triclinic RbPBr3 (No. 2)
functional: r²SCAN+rVV10 shifted to the HSE06 gap
index of refraction at 589 nm for light polarized 36° from the c-axis: 1.83
principal refractive index at 589 nm (45° from b): 2.02
n (λ = 589 nm, E along another direction 45° from b): 2.12

monoclinic ZrAsO4F (No. 12)
functional: r²SCAN shifted to the HSE06 gap
refractive index n_b at 589 nm: 1.79
refractive index at 589 nm in a direction 14° from the a axis: 1.83
index of refraction at 589 nm for light polarized 31° from the c-axis: 1.86

RbEuPSe4 (P21/m)
functional: r²SCAN+rVV10 shifted to the HSE06 gap
principal refractive index at 589 nm (10° from b): 2.09
index of refraction at 589 nm for light polarized 10° from the c-axis: 2.13
n(589 nm) nearly ⊥ bc: 2.28

scheelite ErLiF4
functional: r²SCAN shifted to the HSE06 gap
RI at 589 nm (polarization ⊥ c): 1.48
refractive index n_c at 589 nm: 1.49
lab value: refractive index 1.464 (scheelite, in the basal plane), refractive index 1.497 (single crystal, at 589 nm, along c)

triclinic MnVP2O10H2 (No. 2)
functional: r²SCAN+U shifted to the HSE06 gap
principal refractive index at 589 nm (40° from b): 2.03
refractive index at 589 nm in a direction 26° from the a axis: 2.11
principal refractive index at 589 nm (53° from b): 2.19

K3Ac(BO3)2 (P-3m1)
functional: r²SCAN shifted to the HSE06 gap
RI at 589 nm (polarization ⊥ c): 1.65
refractive index n_c at 589 nm: 1.62

orthorhombic H3O4N (No. 33)
functional: r²SCAN+rVV10 shifted to the HSE06 gap
n_a(589 nm): 1.45
refractive index n_b at 589 nm: 1.65
refractive index n_c at 589 nm: 1.71

tetragonal Nb2FeO6 (No. 136)
functional: r²SCAN+U shifted to the HSE06 gap
RI at 589 nm (polarization ⊥ c): 2.58
refractive index n_c at 589 nm: 2.76